Simulation summary

Q: What does rev-vdW-DF2//r2SCAN+rVV10 give for AlMe2Cl adsorbed on GaN(0001), with three Cl for every four top Ga atoms (molecularly adsorbed at 0.95 per nm²) (remark: not checked against measurements; the slab has an unscreened polarization field; counts from the monomer, though the vapour can be largely dimers; at best metastable, as a reacted form is lower in r2SCAN+rVV10; a bond of the surface opens)?
A: The adsorbate binding energy E<sub>b</sub> (more negative = stronger binding) is -0.42 eV.

Task: estimate the ωB97M-V//r2SCAN+rVV10 result for V(NEtMe)4 adsorbed on α-cristobalite SiO2(101) with 4.9 single silanols per nm² (molecularly adsorbed at 0.61 per nm²) (remark: the same calculation in r2SCAN+rVV10 missed its lab check).
Answer: adsorbate binding energy E<sub>b</sub> (more negative = stronger binding) -1.07 eV

Q: What does RPBE//rev-vdW-DF2 give for Ir(MeCp)(chd) adsorbed on Ir(211) (chd: 1,3-cyclohexadiene) (remark: the same calculation in rev-vdW-DF2 missed its lab check; some starts fell apart, so it may be short-lived)?
A: The adsorption energy ΔE<sub>ads</sub> (exothermic negative) is -1.95 eV and the formation energy, ΔE<sub>form</sub>, using solid Ir, CH<sub>4</sub> gas and H<sub>2</sub> gas as references is 13.07 eV.

Q: What does rev-vdW-DF2 give for SiBrI3 adsorbed on Si-terminated hexagonal MoSi2(10-11) (remark: this method missed its lab check)?
A: The adsorption energy ΔE<sub>ads</sub> (exothermic negative) is -0.73 eV and the energy of formation from HBr(g), SiH<sub>4</sub>(g), HI(g) and H<sub>2</sub>(g) is -3.47 eV.

Q: What does r2SCAN+rVV10//rev-vdW-DF2 give for N<sub>2</sub>H<sub>4</sub> adsorbed on Rh(111) already carrying 4.0 Cl adatoms per square nanometre (1.01 nm² of surface per periodic cell) (remark: the same calculation in rev-vdW-DF2 missed its lab check on clean surfaces; the slab's lower magnetic state isn't used)?
A: The adsorption energy ΔE<sub>ads</sub> (exothermic negative) is -1.89 eV and the E<sub>ads</sub> − E<sub>ads</sub>(clean surface), positive if weaker is -0.13 eV.

Q: What does rev-vdW-DF2 give for CH<sub>3</sub>I(ads) on TiSi(210) (Si-term., b < c < a) (remark: this method missed its lab check)?
A: The adsorption energy ΔE<sub>ads</sub> (exothermic negative) is -0.93 eV and the reaction energy to form it from the gases CH<sub>4</sub>, HI and H<sub>2</sub> is -0.27 eV.

Task: estimate the vdW-DF2 result for H2S adsorbed on bare Re(0001) (coverage 0.95 per nm², intact) (remark: the same calculation in r2SCAN+rVV10 missed its lab check; at best metastable, as a reacted form is lower in r2SCAN+rVV10).
Answer: adsorbate binding energy E<sub>b</sub> (more negative = stronger binding) -0.35 eV

Task: estimate the rev-vdW-DF2 result for benzaldehyde adsorbed on bare Cu(111) (coverage 1.14 per nm², intact) (remark: the same calculation in r2SCAN+rVV10 missed its lab check).
Answer: adsorbate binding energy E<sub>b</sub> (more negative = stronger binding) -0.64 eV

Task: estimate the rev-vdW-DF2 result for the cyclo-CH(SiH<sub>3</sub>)CHCHCHCH adsorption structure on NiSi(111) with Ni/Si surface termination (remark: this method missed its lab check).
Answer: adsorption energy ΔE<sub>ads</sub> (exothermic negative) -1.81 eV and reaction energy to form it from the gases SiH<sub>4</sub>, CH<sub>4</sub> and H<sub>2</sub> 4.19 eV

Task: estimate the r2SCAN+rVV10//rev-vdW-DF2 result for CH<sub>3</sub>NCH<sub>2</sub>(ads) on CoSi(100) with Co/Si termination (remark: the same calculation in rev-vdW-DF2 missed its lab check; the slab's lower magnetic state isn't used).
Answer: adsorption energy ΔE<sub>ads</sub> (exothermic negative) -2.12 eV and reaction energy to form it from the gases CH<sub>4</sub>, NH<sub>3</sub> and H<sub>2</sub> 1.37 eV

Q: What does r2SCAN+rVV10 give for SiH<sub>2</sub>Cl<sub>2</sub>/Ge(100)-(2×1) with OH and H on opposite ends of each dimer and every OH on the same side of the row (molecularly adsorbed at 0.78 per nm²) (remark: not checked against measurements; at best metastable, as a reacted form is lower in r2SCAN+rVV10)?
A: The adsorbate binding energy E<sub>b</sub> (more negative = stronger binding) is -0.57 eV.

Q: What does ωB97M-V//r2SCAN+rVV10 give for WCl6 adsorbed on fluorinated monoclinic HfO2(-111), with 18.3 F per nm² (coverage 0.76 per nm², intact) (remark: not checked against measurements; the surface is metastable, as it has a lower form)?
A: The adsorbate binding energy E<sub>b</sub> (more negative = stronger binding) is -0.58 eV.

Task: estimate the RPBE-D3//r2SCAN+rVV10 result for atomic Cl adsorbed on bare anatase TiO2(001) (coverage of 0.78 nm⁻²) (remark: not checked against measurements; the real surface's reconstruction is left out; a bond of the surface opens).
Answer: adsorbate binding energy E<sub>b</sub> (more negative = stronger binding) -1.33 eV and adsorption energy E<sub>ads</sub>, with ½ E(Cl<sub>2</sub>) as the adsorbate reference -0.03 eV

Q: What does rev-vdW-DF2 give for cyclo[CH(SiCl3)CHCHCHCH] adsorbed on Si-terminated ZrSi2(021) (axes c < a < b) (remark: this method missed its lab check)?
A: The adsorption energy ΔE<sub>ads</sub> (exothermic negative) is -1.49 eV and the energy of formation from HCl(g), SiH<sub>4</sub>(g), CH<sub>4</sub>(g) and H<sub>2</sub>(g) is 1.95 eV.

Q: What does ωB97M-V//r2SCAN+rVV10 give for PEt3 adsorbed on hydroxylated α-Al2O3(0001), with 15.3 bridging OH per nm² (molecularly adsorbed at 0.73 per nm²) (remark: not checked against measurements)?
A: The adsorbate binding energy E<sub>b</sub> (more negative = stronger binding) is -0.81 eV.

Q: What does RPBE//rev-vdW-DF2 give for HCl adsorbed on the Si-terminated NiSi<sub>2</sub>(111) surface (remark: the same calculation in rev-vdW-DF2 missed its lab check)?
A: The adsorption energy ΔE<sub>ads</sub> (exothermic negative) is 0.01 eV.

Q: What does rev-vdW-DF2//r2SCAN+rVV10 give for N<sub>2</sub>O on am-InGaZnO<sub>4</sub> with a surface OH concentration of 6.9×10¹⁴ cm⁻² (molecularly adsorbed at 0.86 per nm²) (remark: not checked against measurements; one small patch, and a learned potential made the glass; the surface is metastable, as it has a lower form)?
A: The adsorbate binding energy E<sub>b</sub> (more negative = stronger binding) is -0.30 eV.

Task: estimate the RPBE result for H<sub>2</sub>O(ads) on clean Ru(10-10) (molecularly adsorbed at 1.09 per nm²) (remark: the same calculation in r2SCAN+rVV10 missed its lab check).
Answer: adsorbate binding energy E<sub>b</sub> (more negative = stronger binding) -0.34 eV

Q: What does RPA@PBEsol//r2SCAN+rVV10 give for EtSH adsorbed on Si(100)-(2×1), with one H on each dimer atom (molecularly adsorbed at 0.85 per nm²) (remark: not checked against measurements)?
A: The adsorbate binding energy E<sub>b</sub> (more negative = stronger binding) is -0.22 eV.

Task: estimate the vdW-DF2 result for OH adsorbed on bare CoSi2(111), ending in a Si-Co-Si trilayer (coverage 0.91 per nm², intact) (remark: not checked against measurements).
Answer: adsorbate binding energy E<sub>b</sub> (more negative = stronger binding) -3.37 eV

Q: What does rev-vdW-DF2//r2SCAN+rVV10 give for a freestanding MoS<sub>2</sub> monolayer with adsorbed SiI<sub>4</sub> (molecularly adsorbed at 0.72 per nm²) (remark: not checked against measurements)?
A: The adsorbate binding energy E<sub>b</sub> (more negative = stronger binding) is -0.55 eV.

Q: What does r2SCAN+rVV10 give for hexafluoroacetylacetone (enol) adsorbed on hydroxylated bixbyite Y2O3(111), with 3.1 bridging OH per nm² (molecularly adsorbed at 0.52 per nm²) (remark: not checked against measurements; at best metastable, as a reacted form is lower in r2SCAN+rVV10)?
A: The adsorbate binding energy E<sub>b</sub> (more negative = stronger binding) is -2.65 eV.

Q: What does RPBE-D3//r2SCAN+rVV10 give for AlMe2(OiPr) adsorbed on Si0.5Ge0.5(100)-(2×1), with one Cl on each dimer atom (molecularly adsorbed at 0.82 per nm²) (remark: not checked against measurements; one random arrangement of the alloy; counts from the monomer, though the vapour can be largely dimers; at best metastable, as a reacted form is lower in r2SCAN+rVV10)?
A: The adsorbate binding energy E<sub>b</sub> (more negative = stronger binding) is -0.42 eV.

Task: estimate the optB88-vdW//rev-vdW-DF2 result for Ni(Me-amd)2 adsorbed on Al/Ni-terminated NiAl(110) precovered with 21.9 Ni per nm² (1.64 nm² cell, Me-amd: N,N'-dimethylacetamidinate) (remark: the same calculation in rev-vdW-DF2 missed its lab check on clean surfaces; the surface itself rearranges; the program warned about an electronic state).
Answer: adsorption energy ΔE<sub>ads</sub> (exothermic negative) -4.03 eV